compound & symmetry & functional & result & lab value \\
\hline
PbThF6 & P321 & r2SCAN+rVV10 & energy of hydrolysis to HF 0.85 eV per H₂O & - \\
β-K$_2$AgF$_4$ & - & r2SCAN & density 3.59 g/cm³; energy above competing phases -10 meV/atom; cohesive energy 3.46 eV/atom & - \\
dolomite-type SrSn(BO$_3$)$_2$ & - & PBEsol, fully quasi-harmonic & mean linear thermal expansion at 300 K in the full quasi-harmonic approximation by PBEsol 4.7 10⁻⁶/K & - \\
WCoMg2O6 & #146 & r2SCAN+U & theoretical least direct gap 2.83 eV & - \\
K$_2$Mn$_5$O$_{10}$ & No. 12 & r2SCAN+U & largest atomic moment 3.31 μB; magnetisation 1.01 T; lead of parallel spins over the best other order 4 meV per magnetic atom & - \\
MnRuO4 & I41md & HSE06 & formation energy -1.35 eV/atom & - \\
Co$_2$VSi & No. 225 & r2SCAN & bulk modulus 242 GPa & - \\
RbReO$_4$ & No. 141 & r2SCAN & formation energy -2.02 eV/atom & RbReO4 (I41/a): formation enthalpy = -256.9 kcal/mol (298 K) \\
CsBF$_4$ & No. 141 & r2SCAN+rVV10 & magnetic moment 0.00 μB/atom & - \\
Ta$_4$BeSi & No. 125 & PBE & magnetic moment 0.00 μB/atom & - \\
RbEuGdS3 & P3m1 & PBE & volume 27.7 Å³/atom & - \\
NaYIn2F6 & Fm-3m & r2SCAN & volume 17.1 Å³/atom & - \\